DFT results

crystal	symmetry	case	theory	remark	result
LaCuSeS	P21/c	-	r²SCAN	-	average volume per atom 21.8 Å3/atom
Li3Gd(BO3)2	P21/c	-	r²SCAN	-	average self-force constant of Li 83 N/m; average self-force constant of Gd 247 N/m; average self-force constant of B 626 N/m; average self-force constant of O 314 N/m
Nb3Si2	P4/mbm	for T = 300 K	r²SCAN	-	phonon frequency at which cumulative κ_lat reaches 50% of the total 102 cm^-1; phonon frequency at which cumulative κ_lat reaches 90% of the total 165 cm^-1
Bi4Ti3O12	I4/mmm	-	r2SCAN+SOC	-	ratio of a-axis electrical conductivity to relaxation time at 900 K without doping 0.00045 ×10¹⁸ per Ω m s; intrinsic c-axis conductivity normalised by the relaxation time τ at 900 K 2.3e-05 ×10¹⁸ per Ω m s
LaSiP3	P21/c	-	r2SCAN+SOC	The undoped crystal's own electrons and holes change the coefficient by 10 μV/K or more up to 10¹⁸ per cm³ at 900 K, and the second set's often at heavier doping and lower temperature too. Those values hang on the gap, and on giving electrons and holes the same relaxation time. r2SCAN usually makes a gap too narrow. HSE06 gives these bands a gap of 1.27 eV	intrinsic conductivity normalised by the scattering time τ along the axis of highest σ at 600 K 0.0012 ×10¹⁸ per Ω m s; intrinsic conductivity normalised by the scattering time τ along the axis of highest σ at 900 K 0.052 ×10¹⁸ per Ω m s; electrical conductivity divided by relaxation time (undoped, second-best conducting axis, 600 K) 0.0011 ×10¹⁸ per Ω m s; electrical conductivity divided by relaxation time (undoped, second-best conducting axis, 900 K) 0.044 ×10¹⁸ per Ω m s; undoped σ/τ along the least conducting axis at 600 K 0.00028 ×10¹⁸ per Ω m s; undoped σ/τ along the least conducting axis at 900 K 0.011 ×10¹⁸ per Ω m s
AlGaSrSe4	P4/nbm	-	r2SCAN+rVV10	-	energy above the hull (EAH) 8 meV per atom; cohesive energy Ec 4.13 eV per atom; D_calc 4.48 g cm⁻³
CdCu2O4	I41/amd	-	r2SCAN+SOC	The undoped crystal's own electrons and holes change the coefficient by 10 μV/K or more up to 10¹⁹ per cm³ at 600 K and up to 10²⁰ at 900 K, and the second set's often at heavier doping and lower temperature too. Those values, of which some even have their sign reversed, hang on the gap, and on giving electrons and holes the same relaxation time. r2SCAN usually makes a gap too narrow. HSE06 gives these bands a gap of 2.40 eV	undoped a-axis Seebeck coefficient at 600 K -508 uV/K; undoped a-axis Seebeck coefficient at 900 K -374 uV/K; undoped c-axis Seebeck coefficient at 600 K 825 uV/K; undoped c-axis Seebeck coefficient at 900 K 614 uV/K
Ga2TeSeS	Cc	-	r2SCAN+rVV10	-	phonon contribution to the Helmholtz free energy (T = 50 K) 30 meV per atom; phonon contribution to the Helmholtz free energy (T = 100 K) 26 meV per atom; phonon contribution to the Helmholtz free energy (T = 200 K) 4 meV per atom; phonon contribution to the Helmholtz free energy (T = 298 K) -28 meV per atom; phonon contribution to the Helmholtz free energy (T = 600 K) -169 meV per atom; phonon contribution to the Helmholtz free energy (T = 1000 K) -416 meV per atom
Ga4YLi	P-6m2	electron transport	r2SCAN+SOC	The undoped crystal's own electrons and holes change the coefficient by 10 μV/K or more up to 10²⁰ per cm³ at 300 K, up to 10²¹ at 600 K and up to 10²¹ at 900 K, and the second set's often at heavier doping and lower temperature too. Those values hang on the overlap, and on giving electrons and holes the same relaxation time. r2SCAN can close a real gap. HSE06 gives these bands no gap	maximum power factor divided by relaxation time at 300 K 12 ×10¹⁰ W/(m K² s); maximum power factor divided by relaxation time at 600 K 35 ×10¹⁰ W/(m K² s); maximum power factor divided by relaxation time at 900 K 57 ×10¹⁰ W/(m K² s)
C14 Mg2Lu	-	-	r²SCAN	-	Drude plasma frequency in the a direction 4.0 eV; c-axis plasma frequency 3.9 eV
MgCu2O4	I41/a	for T = 300 K	r²SCAN	-	lattice thermal conductivity (κl) along [100] 6.2 W/(m K); κL,b 6.2 W/(m K); c-axis lattice thermal conductivity 5.8 W/(m K)
Bi2BaO6	P-31m	-	r²SCAN	-	root mean square atomic displacement (Ba, ∥ c, 298 K) 0.086 angstrom; rms vibrational amplitude of barium in a direction perpendicular to c at 298 K 0.114 angstrom; root mean square atomic displacement (Bi, ∥ c, 298 K) 0.098 angstrom; rms vibrational amplitude of bismuth in a direction perpendicular to c at 298 K 0.077 angstrom; root mean square atomic displacement (O, ∥ c, 298 K) 0.114 angstrom; rms vibrational amplitude of oxygen in a direction perpendicular to c at 298 K 0.110 angstrom
FeMnLa3S7	P63	-	r2SCAN and HSE06	-	elastic constant C11 109 GPa; elastic constant C12 38.6 GPa; elastic constant C13 47.0 GPa; elastic constant C33 69.8 GPa; elastic constant C44 32.9 GPa
CdSbP	C2	-	r2SCAN and r2SCAN+rVV10	signs depend on the cell's orientation	electrooptic constant r32 -3.12 pm/V; electrooptic constant r52 1.89 pm/V; electrooptic constant r22 -1.29 pm/V; electrooptic constant r61 1.20 pm/V; electrooptic constant r41 0.74 pm/V; electrooptic constant r63 0.70 pm/V
CuAgF4	P21/c	-	r²SCAN	-	average phonon wavenumber 237 cm^-1; first-moment Debye temperature 455 K; max. phononic bandgap width 52 cm^-1; zero-point vibrational energy (ZPVE) 44.1 meV per atom; heat capacity per unit mass at constant volume and 298 K 0.530 J/(g K)
InScS3	Cmc21	for T = 600 K	r2SCAN+rVV10	-	median phonon group velocity (heat-carrying modes, κ_max direction) 1.9 km s⁻¹; median lifetime of the phonons responsible for heat conduction along the easiest heat-flow direction 6.6 ps